When the (10-11) surface of La2CuAl6Si4 (space group R-3m) (7.2 Å film) is calculated with DFT-r2SCAN, the density of states within about 0.2 eV of the Fermi energy is 0.306 states/eV per atom.
We ran DFT-HSE06 on the Nb2CaO6 (010) surface (space group C2/m) (d_slab = 7.6 Å) and found that its specific surface energy is 0.86 J/m2.